Computed values

According to DFT (PBEsol), trigonal AgMnSe2 (space group P-3m1) has an energy of formation of -0.23 eV/atom.

According to HSE06 hybrid DFT, tetragonal Ti3Fe2Al (space group P4/mmm) (remark: doubtful: it includes the strain energy of another functional's geometry) has an energy of formation of -0.06 eV/atom.

At the rev-vdW-DF2 level, a nanosheet of monoclinic Hf2Zr2S5Te3 (space group Pm) (1 layer thick) (remark: doubtful: it includes the strain energy of another functional's geometry) shows an energy of formation of -1.35 eV/atom.

At the MACE-MPA-0 (machine-learned potential) level, rhombohedral Mg2YCu2Ge2 (space group R-3m) shows an energy of formation of -0.40 eV/atom.

According to r2SCAN meta-GGA, orthorhombic KAg3F6 (space group Cmmm) has an energy of formation of -1.64 eV/atom.

At the DFT-LDA level, Ta2InSe2S2 (space group Imm2) (remark: doubtful: it includes the strain energy of another functional's geometry) shows an energy of formation of -0.97 eV/atom.

According to TM, La3Y3PSb5 (space group P1) (remark: doubtful: it includes the strain energy of another functional's geometry) has an energy of formation of -1.29 eV/atom.

According to AM05, trigonal TaAlN2 (space group P3m1) (remark: doubtful: it includes the strain energy of another functional's geometry) has an energy of formation of -1.03 eV/atom.

At the WC level, breyite (CaSiO3) (space group P-1) (remark: doubtful: it includes the strain energy of another functional's geometry) shows an energy of formation of -3.10 eV/atom. Measurements on it find a formation enthalpy of -1630 kJ/mol, or -3.379 eV/atom (wollastonite, 298 K, derived from reaction equilibria, phase equilibrium experiments).

According to BEEF-vdW, tetragonal Cu3In (space group I4/mmm) (remark: doubtful: it includes the strain energy of another functional's geometry) has an energy of formation of 0.06 eV/atom.

According to PET-OMat-S (machine-learned potential), orthorhombic NiSn2 (space group Pnma) has an energy of formation of -0.14 eV/atom.

At the r2SCAN meta-GGA level, Hf5Zr2C7 (space group I4/mmm) shows an energy of formation of -1.12 eV/atom.

According to HSE06 hybrid DFT, tetragonal Y3Cu2Al (space group P4/mmm) (remark: doubtful: it includes the strain energy of another functional's geometry) has an energy of formation of -0.34 eV/atom.

At the HSE06 hybrid DFT level, orthorhombic Ca2OS (space group Pmmn) shows an energy of formation of -2.59 eV/atom.

According to r2SCAN+rVV10, a nanosheet of trigonal TiSnPtSe6 (space group P312) (1 layer thick) has an energy of formation of -0.60 eV/atom.

At the PET-MAD-S 1.6 (machine-learned potential) level, monoclinic Ca2W2N5 (space group C2/m) shows an energy of formation of -0.98 eV/atom.

At the r2SCAN meta-GGA level, orthorhombic Co2Ge3Sn (space group Aem2) shows an energy of formation of 0.04 eV/atom.

According to r2SCAN meta-GGA, tetragonal SrNi2Ge2 (space group I4/mmm) has an energy of formation of -0.52 eV/atom.

At the OFR2 level, triclinic Sc4Mo4B5C (space group P1) (remark: doubtful: it includes the strain energy of another functional's geometry) shows an energy of formation of -0.30 eV/atom.

At the HSE06 hybrid DFT level, V3Cr2 (space group I4/mmm) (remark: doubtful: it includes the strain energy of another functional's geometry) shows an energy of formation of 0.32 eV/atom.

According to PET-OMat-S+D3(BJ) (machine-learned potential), monoclinic HfZr2S3Se3 (space group Cm) has an energy of formation of -1.51 eV/atom.

According to r2SCAN meta-GGA, rhombohedral NbSn2S6 (space group R-3) (remark: doubtful: it includes the strain energy of another functional's geometry) has an energy of formation of -0.68 eV/atom.

At the r2SCAN meta-GGA level, orthorhombic Ba2WO5 (space group Pnma) (remark: doubtful: it includes the strain energy of another functional's geometry) shows an energy of formation of -2.97 eV/atom.

According to SevenNet-l3i5 (machine-learned potential), orthorhombic In4AlGaP2Bi4 (space group C222) has an energy of formation of -0.01 eV/atom.

At the DFT (PBEsol) level, tetragonal Zr8Au (space group I4/mmm) shows an energy of formation of -0.11 eV/atom.

According to r2SCAN meta-GGA, SrNi4Cu8 (space group I4/mmm) has an energy of formation of 0.01 eV/atom.

At the PET-OMat-S (machine-learned potential) level, monoclinic Cu4Zn2Sn2SeS3Te4 (space group Cm) shows an energy of formation of -0.30 eV/atom.

At the rev-vdW-DF2 level, monoclinic ZrNi2Te3 (space group P21/m) shows an energy of formation of -0.54 eV/atom.

According to DFT (PBEsol), hexagonal Ru7Rh2Pt (space group P-6m2) has an energy of formation of 0.00 eV/atom.

At the HSE06 hybrid DFT level, tetragonal La4AgAl (space group P4/mmm) (remark: doubtful: it includes the strain energy of another functional's geometry) shows an energy of formation of -0.20 eV/atom.

According to r2SCAN meta-GGA, Mn7As4 (space group P-6m2) has an energy of formation of -0.27 eV/atom.

According to r2SCAN meta-GGA, tetragonal Pt3Ni2Au (space group P4/mmm) (remark: doubtful: it includes the strain energy of another functional's geometry) has an energy of formation of -0.07 eV/atom.